First-principles data

1. Be₂Cd₂HgTe₅ (112̄0) surface (R3m, #160), 8.6 Å film: PBE+D3(BJ) electron affinity 3.31 eV
2. Ga2SeS (P63mc), sheet, 3 layers: HSE06@PBE (remark: doubtful) electron affinity 4.20 eV
3. CuPt-type Ga₀.₅In₀.₅As (112̄0) surface, 6.2 Å film: r²SCAN electron affinity 4.58 eV
4. ordered Cd₀.₅Zn₀.₅Te (112̄0) surface (R3m, #160), 9.0 Å film: r2SCAN+D3(BJ) electron affinity 3.62 eV